Simulation summary

Compound  Symmetry  Theory  Compression modulus [GPa]  experimental value
Na2ZnCl4  Fd-3m, No. 227  r2SCAN  30  -
GdCo3NiB4  Pmn21, No. 31  r2SCAN  223  -
YAlSi  Cmcm, No. 63  r2SCAN  94  -
ScCuZn  Amm2, No. 38  r2SCAN  104  -
Zr2NiRh5B2  I4/mmm  r2SCAN  229  -
hexagonal La2O2S  -  r2SCAN  104  -
LiBO2  Pna21  r2SCAN  169  -
Na2W4O13  P-1  r²SCAN+rVV10  68  -
LiB  P63/mmc, No. 194  r2SCAN  72  bulk modulus 48 GPa
tetragonal zircon BiVO4  I41/amd  r2SCAN  125  BiVO4 (C2/c): bulk modulus 150 GPa
antifluorite K2ReBr6  Fm-3m, No. 225  r²SCAN+rVV10  19  -
beta-Zr2N2S  -  r2SCAN  171  -
NiVN  P3m1, No. 156  r2SCAN  249  -
Th3PaN  Pm-3m, No. 221  r2SCAN  91  -
AcTaO4  Cmc21  r2SCAN  147  -
Nb4ReN3H2  P-6m2, No. 187  r2SCAN  310  -